Within r2SCAN meta-GGA, Ruddlesden–Popper O₇Sr₃Ti₂ [I4/mmm, No. 139] is found to have a static dielectric constant κ of 133.0. In experiments on O7Sr3Ti2 (I4/mmm), the static permittivity is 58 (ceramic, microwave frequency).
CrFO₄S [C2/c, No. 15] was studied in r2SCAN+U and HSE06, where its static dielectric constant κ equals 6.5.
FeOSSr [P2₁/m, No. 11] was studied in r2SCAN and HSE06, where its static dielectric constant κ equals 17.4.
half-Heusler BiHfRh was studied in r2SCAN meta-GGA, where its static dielectric constant κ equals 24.8.
Al₃CaO₇Y [P2₁, No. 4] was studied in r2SCAN meta-GGA, where its static dielectric constant κ equals 12.5.
Ga₂MgN₄Sn [I4̄2m, No. 121] was studied in r2SCAN meta-GGA, where its static dielectric constant κ equals 10.1.
Within r2SCAN and HSE06, Ba₃Cu₂Er₂O₁₀Pt [C2/m, No. 12] is found to have a static dielectric constant κ of 14.5.
Within r2SCAN meta-GGA, rhombohedral tricalcium silicate [R3m, No. 160] is found to have a static dielectric constant κ of 13.2.